Compound  Space group  Method  Computed band gap [eV]
Zn₈GaSi₇Sb₁₆  No. 82  HSEsol  0.00